Calculated properties

Ag5Al7 (Pm), Au substituting for Ag (site 4 of 5), 1 in 10
functional: DFT (r2SCAN)
lattice constant a: 5.675 Å
b-axis lattice constant: 3.951 Å
unit cell dimension c: 9.215 Å
⟨d⟩ from the doped site to its 12 NNs: 2.866 Å
change in average atomic volume: -0.310 %